Simulation summary

| crystal | symmetry | method | remark | result |
|---|---|---|---|---|
| K2SCl6 | No. 225 | r2SCAN meta-GGA | - | E_form -1.15 eV atom⁻¹ |
| BeZnPb2P2As2 | No. 1 | PET-MAD-S 1.6 (machine-learned potential) | - | E_form -0.11 eV atom⁻¹ |
| ScPt2Zn3 | P6/mmm | HSE06 hybrid DFT | without LO-TO splitting | highest phonon wavenumber at q = 0 (without LO–TO splitting) 290 cm-1 |
| LiCaCO3F | No. 187 | r2SCAN meta-GGA | - | cell volume per atom 13.0 Å^3/atom |
| InAl5P6 | No. 156 | GGA-PBEsol | without LO-TO splitting | highest phonon wavenumber at q = 0 (without LO–TO splitting) 468 cm-1 |
| Cs2TlVSe4 | No. 121 | r2SCAN meta-GGA | - | m_e* 1.47 m_0 |
| Hf2ZrIn3 | Cmmm | AM05 | doubtful: it includes the strain energy of another functional's geometry | E_form -0.28 eV atom⁻¹ |
| MgAgInSn | No. 156 | GGA-PBEsol | - | cell volume per atom 24.0 Å^3/atom |